First-principles data

With MACE-MPA-0 (machine-learned potential), we obtain for ZrNbMoIr in F-43m a longitudinal speed of sound in a polycrystal of 5.507 km/s, a transverse speed of sound in a polycrystal of 2.732 km/s and an elastic Debye temperature of 353.6 K.
Calculations on Ga5AlP4As2 in P3m1 (-1% uniaxial strain along [11-20]) with DFT-r2SCAN (remark: without LO-TO splitting) yield a top optical phonon of 464 cm-1.
With DFT-r2SCAN, we obtain for InAlTe3 in R3c a volume of 29.7 Å³/atom.
Calculations on MnCuZn6 in P4/mmm ((001)-plane biaxial strain: -1%) with DFT-r2SCAN yield a volume of 13.5 Å³/atom.